{"compound": "LiZr₃", "space_group": "P6₃/mmc, no. 194", "method": "DFT (PBEsol)", "remark": "doubtful: the average over energy may be far from the value at the Fermi level itself, and can even change the other way", "N(E) within ~0.2 eV of EF [states/eV per atom]": 1.272}
{"compound": "VMo₂", "space_group": "I4/mmm, no. 139", "method": "HISS", "N(E) within ~0.2 eV of EF [states/eV per atom]": 0.349, "average Fermi velocity [10⁵ m/s]": 8.588}